Calculated properties

[rev-vdW-DF2] the reaction CO2* → CO* + O* on Rh(111) precovered with 9.9 O per nm², 1.01 nm² cell (remark: not checked against measurements; the layer rearranges into a higher form than its reference, and a lower one may exist; the search may have missed a lower arrangement of the layer): ΔrE for separately adsorbed species = 1.38 eV